K2NaAlH5 (#38); GW (G0W0@r2SCAN); computed band gap: 1.77 eV
UNpWB6 (#183); r2SCAN meta-GGA; energy of formation: -0.52 eV/atom
CrRuP (#62); DFT-LDA; net moment: 0.00 μB/atom
Rb3AgO2 (#15); HSE06 hybrid DFT; computed band gap: 2.50 eV
Cs2TlTaS4 (#121); r2SCAN+rVV10; density: 4.87 g/cm³; energy above competing phases: 36 meV/atom; cohesive energy: 4.33 eV/atom
Gd6CoTe2 (P-62m); DFT (PBE); density: 8.47 g/cm³; energy above competing phases: 14 meV/atom; cohesive energy: 4.24 eV/atom; states at Fermi level: 1.21 per eV per atom
ZnCN2 (zinc cyanamide) (#166); r2SCAN+D4; net moment: 0.00 μB/atom
Al3VO6 (#7); DFT (PBE); largest atomic moment: 1.49 μB; magnetisation: 0.25 T; size of the spin polarisation at Fermi level: 100 %; lead of parallel spins over the best other order: 0.0 meV per magnetic atom
K2NaMnCl6 (#14); r2SCAN+U; largest atomic moment: 3.79 μB; magnetisation: 0.18 T; lead of parallel spins over the best other order: 2 meV per magnetic atom
Nb2Pb15S3 (#187); r2SCAN+rVV10; energy of formation: -0.32 eV/atom
AgAuBr4 (#14); rev-vdW-DF2; net moment: 0.00 μB/atom
Ca2SiS4 (Pnma); r2SCANh; computed band gap: 4.22 eV
zircon-type samarium arsenate; r2SCAN meta-GGA; volume: 13.9 Å³/atom
Fe2GeS4 (iron germanium sulfide) (#121); r2SCAN meta-GGA; density: 3.56 g/cm³; energy above competing phases: 18 meV/atom; cohesive energy: 4.05 eV/atom
NaPd2AlO6 (#12); r2SCAN+rVV10; volume: 12.4 Å³/atom
Cs2AgCl4 (I4/mmm); HSEsol; density: 3.85 g/cm³; energy above competing phases: 21 meV/atom